First-principles data

G₀W₀@HSE06 run on cubic cesium germanium chloride [Pm-3m], start: HSE06 finished: minimum direct energy gap E_g from HSE06-based G₀W₀ = 1.90 eV, difference between the lowest direct and fundamental band gaps (E_dir − E_g) from G₀W₀ on top of HSE06 = 0.00 eV
r2SCAN+rVV10 run on tetragonal rhenium pentafluoride (ReF5) [I4/m] finished: atomic volume = 13 Å^3/atom